Simulation summary

crystal  symmetry  case  theory  remark  result
short-circuited Pt(001)/BaTiO3(001)/Pt(001) capacitor with a tetragonal P4mm film  -  single-domain BaO-terminated slab at -1% biaxial misfit strain, 17 cation layers thick, fcc Pt constrained to the slab's in-plane lattice, abrupt contacts  PBEsol on r2SCAN+rVV10 geometries  the same calculation in r2SCAN+rVV10 missed its lab check; includes any change in the interface's bonding  change in electron barrier height on polarisation reversal (pointing away from the electrode minus towards it) -0.42 eV
rupture of the SiF-Si backbond by OH⁻ in an aqueous medium at a dimer of Si(100) modeled as a Si9 cage with H termination  -  associative pathway, 3 additional explicit waters, etchant concentration 1 mol/L  ωB97M-V/C-PCM//B3LYP-D4  this method missed its lab check  ΔGPC relative to isolated reactants (T = 25 °C) -113.5 kJ/mol
Si2N2O  -  oxygen recoil atom, sinoite phase, lattice parameters c < b < a, knock-on atom bound to 2 Si, supercell of 200 atoms at 0 K, launched with 10.9 eV in the [0.34 -0.12 -1] direction, 70° from head-on toward a bonded neighbour, N atom 3.4 Å ahead and 0.9 Å off the launch line, single run  HSE06 on r2SCAN geometries  not checked against measurements  total formation energy of the relaxed residual defects 7.23 eV
bare Mo(110)  -  MoOCl4 adsorbed on a full inhibitor layer of trimethoxy(propyl)silane (bound by Si(nPr)(OMe)3 → SiC5H13O2* + CH2O* + ½ H2; 2.0 per nm²), less one molecule per cell,, 1.54 nm² cell, gas at 10 Pa  transition-state theory on rev-vdW-DF2//r2SCAN+rVV10  not checked against measurements; its electronic state is in doubt; with estimated vibrations  lg θeq for molecular adsorption at 400 °C, with no reactions considered 0.0
bare tungsten(110)  -  reaction MoCp2H2 → MoH(C5H5)2* + H* (MoCp2H2 = bis(cyclopentadienyl)dihydridomolybdenum), 1.13 nm² surface unit cell, gas-phase pressure of 10 Pa  transition-state theory on r2SCAN+rVV10  this method missed its lab check on sticking probabilities  log10(k_rev/s⁻¹) at 250 °C 7.8; log10 of the reaction probability at 250 °C 0.0
monoclinic HfO2  #14  selenium atom occupying an oxygen lattice site (SeO), O site, CN = 3 (Hf), d_avg = 2.08 Å, M = 1 μB (q = +1), 0 μB (q = 0)  HISS  it has rearranged away from the named sites; one charge is never the lowest (negative U); this method missed its lab check  charge-state transition level (+1/0) referenced to the VBM 2.47 eV; charge-state transition level (+1/0) under the CBM 4.11 eV
ZrCu2Cd  Fm-3m  r2SCAN structure  DFT-PBEsol  -  ρ₀λ product (constant mean free path approximation) 15.9 ×10⁻¹⁶ Ω m²
single Mo adatom on the Ta(110) surface whose outermost layer is one-quarter Ru  -  -  r2SCAN+rVV10  a lower site may have been missed; the added element's arrangement is assumed  exchange-reaction energy with a surface atom -0.368 eV
second intermediate in the aqueous cleavage of the Si-Ge bond of SiH(GeH3)(SiH3)-GeH3 (a cluster model of SiGe) by water  -  3 further explicit waters, in pure water, associative path; at this point: with the bond broken and a new group on the center  ωB97M-V/SMD//B3LYP-D4  -  central Si atomic charge (IAO) 0.69 e; intrinsic atomic orbital (IAO) charge of the departing germanium -0.35 e; Si-O WBO (newly formed bond) 0.72
amorphous InGaZnO4 (cooled at 3 K/ps)  -  Ga atom (bonded to 5 O at 1.86 to 2.04 Å), defect-free, quenched sample 7  DFT (r2SCAN)  such values missed their lab check; a learned potential made the glass  ⁷¹Ga C_Q -13.0 MHz; EFG asymmetry parameter η 0.77
isolated Zn⁰–Pd⁰ atom pair  -  b = 0 trajectory on the lowest electronic state found, as a function of relative translational energy  scalar-relativistic r2SCAN  not checked against measurements  distance of closest approach r0 at E = 1000 eV 0.615 angstrom; distance of closest approach r0 at E = 3000 eV 0.4451 angstrom
HfO2 with the monoclinic P21/c structure and 3.12% cationic substitution by Sn  -  fully relaxed, single Hf31SnO64 SQS  r2SCAN+rVV10  -  effective coordination of Sn atoms 6.6; average bond length of Sn 2.113 angstrom; effective coordination of Hf atoms 6.7; average bond length of Hf 2.126 angstrom; effective coordination of O atoms 3.4; average bond length of O 2.127 angstrom
cubic Al  #225  vacancy-mediated jump of one Rh solute atom into an adjacent vacant Al site, jump vector (0, 0.5, 0.5) in fractional coordinates, jump length 2.83 Å  r2SCAN + a wind-force scattering model  this method missed its lab check  electron-wind parameter K = ρZ_wind for I ∥ jump vector, counted negative when the wind drives the atom along the electron flow -502 uOhm cm
a-In–Ga–Zn–O with cation ratio In:Ga:Zn = 1:1:2  -  O atom (bonded to 2 In, 1 Ga and 1 Zn at 1.95 to 2.26 Å), defect-free, melt-quenched sample 6  r2SCAN with semicore states  such values missed their lab check; a learned potential made the glass  nuclear quadrupole coupling constant C_Q of ¹⁷O -2.63 MHz
Langmuir–Hinshelwood step RuH* + H* → Ru* + H2* on Al-terminated RuAl(100)  -  -  harmonic transition-state theory on optB88-vdW//rev-vdW-DF2  the same calculation in rev-vdW-DF2 missed its lab check on barriers; the saddle is only one stage's, and another may be higher; DFT didn't follow the whole path  log10 of the forward rate coefficient in s⁻¹ per surface site at 200 °C, for unit coverages of the reactants 9.2; log10 of the forward rate coefficient in s⁻¹ per surface site at 300 °C, for unit coverages of the reactants 10.5; log10 of the forward rate coefficient in s⁻¹ per surface site at 400 °C, for unit coverages of the reactants 11.4
a-In–Ga–Zn–O with cation ratio In:Ga:Zn = 1:1:4  -  Ga atom (bonded to 4 O; 3.81 Å from the defect) at interstitial H (charge +1; as a hydroxyl; nearest metals Zn at 2.3 Å, Zn at 2.4 Å, Zn at 2.4 Å, Zn at 2.6 Å and Zn at 2.7 Å)  LAK on r2SCAN geometries  such values missed their lab check; a learned potential made the glass; includes a lasting rearrangement of the glass  ⁷¹Ga C_Q -24.7 MHz
ZnO  -  chlorine atom occupying an oxygen lattice site (ClO)  DD-RSH-CAM + a hydrogenic model with r2SCAN's band mass  the host's gap may be too wide; this method missed its lab check  charge-state transition level (+1/0) referenced to the VBM 3.91 eV; charge-state transition level (+1/0) under the CBM 0.03 eV
N,N'-diisopropylacetamidine adsorbed on bare Cu(111)  -  0.67 intact molecules per nm²  vdW-DF2  the same calculation in r2SCAN+rVV10 missed its lab check  adsorption energy E_ads (negative = exothermic) -0.34 eV
breakdown of RhCl(PF3)* into RhCl* and PF3* on an Rh(111) surface carrying a preadsorbed O layer of 6.0 atoms per nm²  -  lateral cell area: 1.01 nm²  rev-vdW-DF2  the barrier may be too high, as the path starts above the reactants' lowest state; the layer rearranges into a higher form than its reference, and a lower one may exist; the barrier may be too low, as DFT didn't follow the whole path  r(Rh···P) of the scissile bond in the transition structure 3.11 angstrom; ν‡ (magnitude of the imaginary frequency, fixed slab) 44 1/cm; net charge on the adsorbate at the saddle point (Bader partitioning) -0.05 e; ZPE correction to the forward barrier -0.03 eV
a-In–Ga–Zn–O with cation ratio In:Ga:Zn = 2:2:1  -  Ga atom (bonded to 5 O at 1.88 to 1.99 Å), defect-free, melt-quenched sample 5  HSE06 on r2SCAN geometries  such values missed their lab check; a learned potential made the glass; the sign means little, as η is near 1  ⁷¹Ga C_Q -17.3 MHz
w-Al0.67Sc0.33N:Ga with Ga at 8.33% of cation sites  -  (0001) film, +1% biaxial strain, Al28Sc16Ga4N48 SQS cell, homogeneous polarization switching via the h-BN-like structure  HSE06 on r2SCAN+rVV10 geometries  not checked against measurements  ΔEsw (switching barrier) 184.5 meV per formula unit
clean Si(001)-2×1, strained by −3.0% in its plane, with its top layer of Sb  -  reaction 2 Sb (top layer) → Sb2(g) + a dimer vacancy (desorption of a group V dimer) at the two atoms of one dimer (bare Sb and bare Sb), lateral cell area of 2.22 nm²  r2SCAN+rVV10  not checked against measurements; for the first to leave a perfect terrace  reaction energy including product desorption 3.66 eV; reaction energy ΔE before by-product desorption, products adsorbed 2.83 eV; desorption energy of the gaseous product 0.83 eV
HfZrO4  Pc  Ga on Hf's site, net spin 2 μB at charge +1 and 1 μB at charge 0, in a metastable form at charge +1  DD-r2SCAN  the same atoms are lower as another defect; the host also self-traps holes; such values missed their lab check  vertical excitation energy from the VBM to the defect level, initial charge state +1 2.20 eV
isolated Na⁰–Hg⁰ atom pair  -  different orbitals for different spins, lowest state found  scalar-relativistic r2SCAN  -  total spin squared ⟨S²⟩ at an interatomic distance of 0.25 Å 3.75; total spin squared ⟨S²⟩ at an interatomic distance of 0.3 Å 3.75; total spin squared ⟨S²⟩ at an interatomic distance of 0.35 Å 3.76; total spin squared ⟨S²⟩ at an interatomic distance of 0.4 Å 3.76; total spin squared ⟨S²⟩ at an interatomic distance of 0.45 Å 3.76; total spin squared ⟨S²⟩ at an interatomic distance of 0.5 Å 3.76
H at the Σ11 (113)[1-10] symmetric tilt grain boundary in fcc Ir  -  interstitial, 8.16 solute atoms per nm²  LAK + Landauer transport  the same calculation in r2SCAN missed its lab check on pure metals' clean boundaries; may not be converged  impurity-induced excess boundary resistance (resistance × area) 0.023 fΩ m²; specific resistance 0.322 fΩ m²; average electron reflection coefficient 39.2 %; area-normalised Landauer conductance, G/A 1.219 ×10¹⁵ S/m²
Al(CH3)3Cl* + NiCl* → Al(CH3)2Cl* + Ni(CH3)Cl* on NiAl(110) (Al/Ni termination)  -  -  harmonic transition-state theory on r2SCAN+rVV10//rev-vdW-DF2  the same calculation in rev-vdW-DF2 missed its lab check on barriers; the path may rise further; only an estimate, as no saddle converged  log10 of the forward rate coefficient in s⁻¹ per surface site at 200 °C, for unit coverages of the reactants 9.7; log10 of the forward rate coefficient in s⁻¹ per surface site at 300 °C, for unit coverages of the reactants 10.3; log10 of the forward rate coefficient in s⁻¹ per surface site at 400 °C, for unit coverages of the reactants 10.7; log10 of the reverse reaction rate per site in s⁻¹ at unit coverages and 300 °C 1.0
two-dimensional α-type In2Se3 monolayer  -  uniform polarization reversal at fixed lattice  DFT (LDA)  not checked against measurements; rough  barrier out of a deeper well on the path 56 meV per 5-atom cell
sphalerite-type AlN with Zn and Hf occupying 16.7% and 16.7% of the cation sublattice, respectively  -  fully relaxed, single Al32Zn8Hf8N48 SQS  DFT (LDA)  not checked against measurements  lattice parameter a 4.460 angstrom
the Al adatom on Al/Cu-terminated θ-CuAl2(101)  -  top atoms shifted to the lowest form found in the cut's own cell  RPBE  not checked against measurements; this form of the face wouldn't be stable in equilibrium  E_form^eff (T = 300 °C, vs. bulk crystal at exact stoichiometry) 0.53 eV
AlN  -  interstitial carbon atom (C_i), charge +4, atom: N with 1 C at 1.38 Å and 3 Al at 1.96 to 2.09 Å, 1.4 Å from the defect  DFT (r2SCAN)  -  ground-state partial charge on nitrogen from Bader analysis -1.87 e; Bader charge difference Δq of N (defective minus pristine crystal) 0.53 e
CO-adsorbed hydroxylated bixbyite In2O3 (111) surface, 3.4 bridging OH groups/nm²  -  coverage 0.56 per nm², reacted: CHO2 (with OH from the surface, on In)  ωB97M-V//r2SCAN+rVV10  not checked against measurements; other products may be lower  adsorption energy of the reacted state relative to the gas-phase molecule (negative if exothermic) -0.27 eV
Ru(0001)-p(2×2)-O (θ = 1/4, hcp sites)  -  C atom (bonded to 3 H and C) of intact adsorbed BuSH, surface coverage 0.99 nm⁻²  PBEsol ΔSCF on r2SCAN+rVV10 geometries  not checked against measurements  core-level C 1s binding-energy shift (relative to C bonded to 3 H and C in gaseous BuSH, after adding the adsorbate-free surface's work function) -1.18 eV